Calculated properties

[LDA] Ag3Pd3Sn2 (Pm): density of states within about 0.2 eV of the Fermi level = 0.341 states/eV per atom
[PBEsol] rock salt SnSe (remark: without LO-TO splitting): highest zone-center phonon frequency = 35 cm⁻¹
[optB88-vdW] ordered Ge0.125Sn0.875 (P-43m), +1.6% uniaxial strain parallel to [110]: density of states within about 0.2 eV of the Fermi level = 0.108 states/eV per atom, energy relative to the unstrained cell = 1.392 meV/atom, uniaxial stress, positive in tension = 0.810 GPa
[PBE] MnFe2 (P-3m1), -3% biaxial strain in the (0001) plane (remark: without LO-TO splitting): highest zone-center phonon frequency = 244 cm⁻¹
[LDA] KCaBi (P4/nmm): volume = 37.4 Å³ per atom
[MACE-MPA-0 (machine-learned potential)] ScBi2GaO6 (R-3), (0001) in-plane biaxial strain of -2%: energy relative to the unstrained cell = 9.600 meV/atom, mean in-plane stress, positive in tension = -5.904 GPa
[LDA] TiNiSi (P-62m): density of states within about 0.2 eV of the Fermi level = 0.638 states/eV per atom
[LDA] Zn6SeSTe4 (P3): formation energy = -0.49 eV per atom
[SevenNet-0 (machine-learned potential)] YScAlN3 (Imm2) (remark: without LO-TO splitting): highest zone-center phonon frequency = 601 cm⁻¹
[PBEsol] CuAlTi2O6 (R3), (0001) in-plane biaxial strain of -1.5%: lowest optical phonon at the zone centre (negative if imaginary) = 99.74 cm⁻¹
[PBEsol] SrIn2As2 (P63/mmc), [11-20] axis strained by -3.6%, remaining dimensions unchanged (remark: without LO-TO splitting): highest zone-center phonon frequency = 214 cm⁻¹
[PBE0] RbMnSb (P4/nmm): computed band gap = 2.37 eV
[PET-OMAD-S (machine-learned potential)] Na2O (Pnma), +1% uniaxial strain along [100]: energy relative to the unstrained cell = 0.309 meV/atom, uniaxial stress, positive in tension = 0.764 GPa
[MACE-MPA-0 (machine-learned potential)] PbSnNb2O6 (P4/mmm), +2.4% biaxial strain in the (100) plane, other dimensions held: energy relative to the unstrained cell = 19.35 meV/atom, mean in-plane stress, positive in tension = 8.847 GPa
[PET-OMAD-S+D3(BJ) (machine-learned potential)] Ga4TeSeS2 (P3m1), (0001) in-plane biaxial strain of -3.6%: volume = 21.4 Å³ per atom
[rigid-ion Morse (force field)] ordered Sn0.5Ge0.5O2 (Cmmm), (010) in-plane biaxial strain of -3%: lowest optical phonon at the zone centre (negative if imaginary) = 172.2 cm⁻¹
[PET-OMat-S (machine-learned potential)] LiPdGa2 (Fm-3m), at 10 GPa: lowest optical phonon at the zone centre (negative if imaginary) = 173.0 cm⁻¹
[PW91] β-cristobalite SiO2 (Fd-3m), (110) in-plane biaxial strain of +2%: energy relative to the unstrained cell = 10.40 meV/atom, mean in-plane stress, positive in tension = 4.687 GPa
[PBE] Pb4SnSeTe4 (Imm2): longest distance from Sn to its first shell of neighbours = 3.238 Å
[TPSS] Ga2S2Te (I41md) (remark: doubtful): hole mass (harmonic mean over directions) = 1.772 m_e
[PBE] CoPt2NiV4 (Pm): volume = 13.3 Å³ per atom
[MACE-MPA-0 (machine-learned potential)] HfNbN2 (P-6m2): shear modulus (Hill average) = 51.71 GPa, Young's modulus (Hill average) = 141.8 GPa, elastic constant C11 = 223.9 GPa, elastic constant C12 = 169.9 GPa, elastic constant C13 = 122.1 GPa, elastic constant C33 = 391.1 GPa
[MACE-MPA-0 (machine-learned potential)] LuTiSi (P4/nmm): volume = 19.3 Å³ per atom
[SevenNet-l3i5 (machine-learned potential)] Li2TiTa (Pmm2): formation energy = 0.36 eV per atom
[MACE-MPA-0 (machine-learned potential)] Sn2Ge3Pb3 (P3m1): bulk modulus = 32 GPa
[SevenNet-0 (machine-learned potential)] CoPtCu2 (Pmmm) (remark: doubtful: it relaxed to a cell whose proportions differ from the given one's by over 8%; without LO-TO splitting): highest zone-center phonon frequency = 222 cm⁻¹
[LDA] CeLaCo2Si2 (P4mm): largest spin moment on one atom = 0.000 μB
[r2SCAN+D4] 6H-SiC, (11-20) in-plane biaxial strain of +1.2%: hole mass (harmonic mean over directions) = 0.638 m_e [experiment: SiC (6H, P63mc): hole mass = 1 m_e (p-type, Hall measurements)]
[r2SCAN] CaAgGe (P-62m), (0001) in-plane biaxial strain of +0.5%: lattice constant a = 7.114 Å, lattice constant c = 4.428 Å, density = 5.661 g/cm³, mean distance to the nearest neighbour = 2.861 Å, shortest distance from Ag to its first shell of neighbours = 2.763 Å, longest distance from Ag to its first shell of neighbours = 3.449 Å
[PBE] Ru3ZnN (Pm-3m): formation energy = 0.14 eV per atom
[HSE06@PBE] ZrPCl (P3m1): computed band gap = 2.51 eV
[PBE] LaYGeI2, isolated sheet, -0.75% in-plane biaxial strain (remark: doubtful: the gap is so narrow that the bands may be inverted): mean electron effective mass = 0.23 electron masses